Within rev-vdW-DF2, the band of the scissor of CH2 bonded to two C (one mode per cell) at the reacting site after the step O-H* + SiMe3(NC4H8) → O-SiMe2(NC4H8)* + CH4 on hydroxylated (101) face of α-cristobalite SiO2 with 4.9 OH nm⁻² present as single silanols (A_cell = 1.6 nm²) (remark: not checked against measurements; the product may have lower forms) is found to have an out-of-plane IR intensity per cell of 0.3 km/mol.